Computed values

Compound & Symmetry & System & Method & Remark & Result \\
\hline
a-HfO$_{2}$-coated a-InGaZnO$_{4}$ & - & O vacancy with added 2 F (charge +2; 0.9 Å into the amorphous HfO2 from the interface; nearest its centre are O at 0.8 Å, Hf at 1.8 Å and F at 1.9 Å) in a stack & PBEsol on HSE06 geometries & atoms' shifts narrowly missed their lab check; one small model of the interface; includes a wider rearrangement of the stack; atoms move off their sites & defect-induced O 1s BE shift in the initial-state approximation (one atom, 5.3 Å from the defect center) 2.66 eV \\
amorphous indium-gallium oxide (2:1 In:Ga) & - & In atom (bonded to 6 O; 3.02 Å from the defect) at interstitial H (charge -1; as H on metal; nearest metals In at 1.8 Å, In at 2.2 Å, In at 2.5 Å, In at 3.0 Å and In at 3.2 Å) & LAK on r2SCAN geometries & such values missed their lab check, which had only other elements; a learned potential made the glass; usually not the lowest form at this charge; includes a lasting rearrangement of the glass & ¹¹⁵In nuclear quadrupole coupling constant (C_Q) 135 MHz \\
interstitial N atom in the subsurface layers of the Al/Ir-terminated IrAl(110) slab & - & N coverage of 2.0 atoms/nm², most favorable site 2.15 to 4.3 Å beneath the surface & BEEF-vdW on rescaled rev-vdW-DF2 geometries & the same calculation in rev-vdW-DF2 missed its lab check on pure metals; a whole plane shifted sideways, so it may depend on the slab's size & incorporation energy of N with μ_N = E(NH$_{3}$) − 3/2 E(H$_{2}$) (gas-phase molecules, negative when exothermic) 4.14 eV; E − E(N on surface) 2.92 eV \\
CNH$_{2}$* dissociation into NH$_{2}$* and C* on the Si-terminated NbSi$_{2}$(10$\bar{1}$2) surface & - & - & harmonic transition-state theory on r2SCAN+rVV10//rev-vdW-DF2 & the same calculation in rev-vdW-DF2 missed its lab check on barriers & base-10 logarithm of the per-site reverse rate constant in s⁻¹ at 300 °C and unit coverages -4.0 \\
In$_{4}$IrSr & Pmma & r2SCAN-relaxed structure, b < c < a & r2SCAN + SOC & - & a-axis ρ₀λ figure of merit in the constant-mean-free-path approximation 46.2 ×10⁻¹⁶ Ω m²; ρ₀λ product along b (constant mean free path approximation) 21.4 ×10⁻¹⁶ Ω m²; c-axis ρ₀λ figure of merit in the constant-mean-free-path approximation 40.3 ×10⁻¹⁶ Ω m²; ρ$_{0λ}$ from the directionally averaged conductivity in the constant-mean-free-path approximation 32.2 ×10⁻¹⁶ Ω m² \\
gas-phase reaction Si(NMe2)3(NEtMe) → Si(NMe2)3 + NEtMe & - & - & CCSD(T)//PBE0-D3(BJ) & not checked against measurements & bond dissociation enthalpy (BDE) at 298 K 418.1 kJ/mol \\
F-substituted anatase TiO$_{2}$(101), with 2.6 O/nm² of the initially bare surface replaced by 2 F per O & - & 1.16 nm² supercell & rev-vdW-DF2//r2SCAN+rVV10 & - & vacuum level shift relative to the unmodified surface, referenced to the electrostatic potential deep in the slab 0.98 eV \\
β-silicon nitride & - & Rh substitutional on Si, μ$_{tot}$(q = -4) = 1 μB, μ$_{tot}$(q = -5) = 0 μB & hybrid DFT (HSE06) & an unsure charge correction; such energies were too low in their lab check & E$_{abs}$ for electron photoemission to the conduction band from q = -5 (vertical) 1.03 eV; vertical emission energy for radiative hole capture at charge state -5 4.74 eV \\
low-density non-crystalline InGaZnO$_{4}$ (mass density 5.24 g/cm³) & - & O atom (bonded to 2 Ga and 1 Zn at 1.81 to 1.93 Å), defect-free, melt-quenched sample 2 & DFT (r2SCAN) & such values missed their lab check; a learned potential made the glass & C_Q(¹⁷O) 5.35 MHz; asymmetry η$_{Q}$ of the quadrupole coupling tensor 0.18 \\
aqueous cleavage of the Si-O bond of SiF2-O in the ring SiF2O(SiH2O)4 (a cluster model of SiO2) by acid hydrolysis with H3O⁺ & - & microsolvated by 3 extra waters, 1 mol/L etchant, associative route & LC-ωPBE-D3(BJ)/SMD//B3LYP-D4 & this method missed its lab check; probably too high, as the hydronium must stay beside the bond & free energy of the pre-reaction complex with respect to the isolated reactants at 25 °C 39.1 kJ/mol; G(TS1) − G(separated reactants) for Si–O formation at 25 °C 71.5 kJ/mol; G(first intermediate, adduct) − G(separated reactants) at 25 °C 60.0 kJ/mol; Gibbs energy ΔG of transition state 2 (transfer of hydrogen) relative to the infinitely separated reactants at 25 °C 70.5 kJ/mol; Gibbs free energy of the second intermediate (adduct) relative to the separated reactants at 25 °C 70.4 kJ/mol; TS3 free energy referenced to the free reactants (H transfer, 25 °C) 73.1 kJ/mol \\
aqueous conversion of [Ag(NH3)(H2O)3]⁺ (roughly tetrahedral, singlet) to [Ag(NH3)(H2O)]⁺ (linear, singlet) & - & balanced with H2O(l) & ωB97M-V/SMD//B3LYP-D4 with no outer waters & not checked against measurements & standard free energy change ΔG° at 25 °C -11.6 kJ/mol \\
free-standing Hf$_{0.5}$Zr$_{0.5}$O$_{2}$ slab (parent phase: polar orthorhombic Pca21, orientation: (100), cation layers: 6) & - & polar axis c, Hf and Zr in alternate planes, with 1 × (3 O replaced by 2 N) on each face per 26 Å² cell & one-shot HSE06 on r2SCAN+rVV10 orbitals and geometries & not checked against measurements & surface energy (mean of both faces, relative to the crystal and free NH3 and H2O at 0 K) 4.7 J m-2; ΔE vs. bulk m-phase (P21/c) and free NH$_{3}$ and H$_{2}$O at 0 K 1321.3 meV per cation; E(parent bulk) − E(monoclinic P21/c bulk) 66.1 meV per cation; total energy change from the clean film per replacement of 3 O by 2 N, with NH$_{3}$ uptake and H$_{2}$O release (exothermic if negative) 5.220 eV; ionisation energy minus that of the adsorbate-free film (taken from the bulk valence band edge, mean of both sides) 0.15 eV \\
cubic trivanadium silicide & - & - & rev-vdW-DF2 & - & heat of formation at 298 K from harmonic phonons -0.450 eV per atom \\
dissociative electron ionisation of isolated Ru(CO)$_{3}$(N$_{2}$) (products: Ru(CO)$_{3}$, N$_{2}$⁺, 2 e⁻) & - & - & r2SCAN-D4//ωB97X-D3(BJ) & not checked against measurements & reaction threshold energy from thermochemistry at 0 K 16.56 eV \\
second intermediate in the aqueous cleavage of the Si-As bond of SiH2(OH)-AsH2 (a cluster model of arsenic-doped silicon) by F⁻ & - & 3 further explicit waters, etchant at 1 mol/L, associative path; at this point: with the bond broken and a new group on the center & B3LYP-D4/C-PCM & - & length of the Si–As bond to the leaving group 4.287 Å; new Si–F bond length 1.638 Å; angle between the newly formed bond and the leaving-group bond 84 deg \\
ruthenium (Ru) & P6$_{3}$/mmc & molybdenum as a solute on the (0001) face, Mo adsorbed at a terrace hcp site, unreconstructed stepped (01$\bar{1}$9) surface with the A step (close-packed, square microfacet), 10.5 Å mean terrace width, A/B steps alternating, 1 Mo every 8.1 Å along the step direction & r2SCAN+rVV10 on rescaled PBEsol geometries & - & Mo site moment, m(Mo) 0.0 Bohr magnetons \\